Simulation summary

SnSb2 [Cmmm]
functional: r²SCAN+rVV10
density ρ: 7.00 g/cc
formation energy ΔE<sub>cp</sub> relative to the most competing phases: 54 meV atom⁻¹
atomization energy per atom: 2.97 eV/atom
total density of states (TDOS) at E<sub>F</sub>: 0.52 per eV per atom

CuMoO<sub>2</sub> [R-3m, rhombohedral], temperature: 300, mass of: Cu, mass: 23.0
functional: Boltzmann equation in r²SCAN+U, with Cu's mass set to 23
remark: without scattering by spins
r2SCAN+U phonon thermal conductivity in the b direction at 300 K from the Boltzmann transport equation with one element's atomic mass changed: 22.01 W/(m·K)
κ<sub>L</sub> along c at 300 K (r2SCAN+U BTE, modified mass for one element): 29.32 W/(m·K)

Cu<sub>3</sub>Pd<sub>2</sub> [I4/mmm, tetragonal]
functional: the RPA on formation and cohesion (on r²SCAN's orbitals)
RPA formation energy: -0.13 eV/atom
cohesive energy E<sub>coh</sub> from ACFDT-RPA: 3.51 eV/atom

ordered W<sub>0.75</sub>Mo<sub>0.25</sub>AlB [Amm2, orthorhombic]
functional: r2SCAN
density ρ: 9.58 g/cc
formation energy ΔE<sub>cp</sub> relative to the most competing phases: -2 meV atom⁻¹
atomization energy per atom: 6.09 eV/atom
total density of states (TDOS) at E<sub>F</sub>: 0.18 per eV per atom

AsTeZr [Immm, orthorhombic]
functional: r2SCAN
shear modulus: 45 GPa
Young's modulus E: 112 GPa

NdTe [Fm-3m]
functional: r²SCAN+rVV10
remark: 4f moments left out
total magnetic moment per atom: 0.00 μB/atom

gamma-diindium triselenide [P6<sub>1</sub>, hexagonal]
functional: HSE06
calculated band gap E<sub>g</sub>: 1.95 eV
expt.: band gap = 1.81 eV (γ)

CuLi<sub>4</sub>Si<sub>2</sub>Zn [P-4m2, tetragonal]
functional: PBEsol
bulk modulus B: 68 GPa

Cu<sub>6</sub>O<sub>12</sub>W [R-3, rhombohedral]
functional: r2SCAN
density ρ: 5.95 g/cc
formation energy ΔE<sub>cp</sub> relative to the most competing phases: 205 meV atom⁻¹
atomization energy per atom: 4.22 eV/atom

Au<sub>2</sub>BaCu<sub>6</sub>Te<sub>3</sub> [P4mm, tetragonal]
functional: r2SCAN
total magnetic moment per atom: 0.00 μB/atom

B<sub>10</sub>Nb<sub>2</sub>Y<sub>2</sub>Zr(0001) surface [P6mm, hexagonal]
functional: r2SCAN
surface energy γ: 2.74 J/m^2

AlAs<sub>4</sub>CdGaSi(102) surface [P-42<sub>1</sub>m, tetragonal]
functional: r2SCAN
IP: 5.40 eV